- gas-phase reaction Si(CH2Ph)F3 → SiF3 + CH2Ph: a collision-limit estimate on ωB97M-V//PBE0-D3(BJ) (remark: not checked against measurements) log10 of an upper bound on the high-pressure rate constant in s⁻¹ (200 °C) -21.8, log10 of an upper bound on the high-pressure rate constant in s⁻¹ (300 °C) -14.6, log10 of an upper bound on the high-pressure rate constant in s⁻¹ (400 °C) -9.5
- the gas-phase dissociative electron attachment e⁻ + Mg(SiH3)2 → Mg(SiH3) + SiH3⁻: CCSD(T)//ωB97X-D3(BJ) (remark: not checked against measurements) thermochemical threshold energy at 0 K 1.17 eV